Simulation summary

Crystal  System  Method  Remark  Result
P on Si's site with added H near the interface of SiO2 on the polar faces of 4H-SiC  3.2 Å into the 4H-SiC from interface 1, the Si face, (0001), of 4H-SiC against SiO2  TASK  one site in one model; a metastable level in HSE06; the passivant doesn't stay bonded at the defect; the same calculation in HSE06 missed its lab check  thermodynamic transition level ε(+2/+1) relative to the 4H-SiC valence band maximum 0.88 eV
one C atom replacing Si in the vicinity of the Al₂O₃/4H-SiC(0001) interface  1.0 Å into 4H-SiC from interface 1, the Si face (0001) against Al₂O₃, site bonded to 3 C + 1 O  TASK  one site in one model; a metastable level in HSE06; includes a wider rearrangement of the stack; not converged with the cell's size; an unsure charge correction; the same calculation in HSE06 missed its lab check  thermodynamic transition level ε(-1/-2) relative to the 4H-SiC valence band maximum 1.26 eV